Calculated properties

| Compound | System | Functional | Remark | Initial-state Ga 1s core-level shift (CLS) from the mean Ga binding energy in the defect-free film [eV] | Initial-state ΔBE(Ga 1s) vs. the same atom without the defect [eV] |
|---|---|---|---|---|---|
| a-InGaZnO₄ (cooling rate 3 K/ps) | Ga atom (bonded to 4 O; 2.56 Å from the defect) at interstitial H (charge +1; as a hydroxyl; nearest metals Ga at 2.3 Å, Zn at 2.4 Å, Zn at 2.5 Å, Ga at 2.6 Å and Zn at 3.2 Å) | DFT (r2SCAN) | not checked against measurements; a learned potential made the glass; without the cell's charged background, about 0.2 eV higher per unit of positive charge; with the core hole its sign may differ | 0.21 | 0.07 |
| Ga₂O₃ (amorphous) | Ga atom (neighbours O at 1.87, 2.01, 2.04 and 2.05 Å; H at 1.52 Å; nearest metal Ga at 3.10 Å; 1.52 Å from the defect) at an O vacancy holding two H (charge 0; as two H on metals; the missing O was bonded to 3 Ga; nearest metals Ga at 1.8 Å, Ga at 1.8 Å, Ga at 2.5 Å, Ga at 3.1 Å and Ga at 3.5 Å) | DFT (r2SCAN) | not checked against measurements; a learned potential made the glass; with the core hole its sign may differ | -0.29 | -0.49 |
| amorphous mixed oxide of indium, gallium and zinc in the atomic proportions 1:3:2 | Ga atom (bonded to 4 O; 3.27 Å from the defect) at an O vacancy holding one H (charge +1; as H on metal; the missing O was bonded to 2 Ga and 1 Zn; nearest metals Ga at 2.0 Å, Ga at 2.0 Å, Zn at 2.9 Å, Ga at 3.2 Å and Ga at 3.3 Å) | DFT (r2SCAN) | not checked against measurements; a learned potential made the glass; without the cell's charged background, about 0.2 eV higher per unit of positive charge; with the core hole its sign may differ | -0.22 | 0.04 |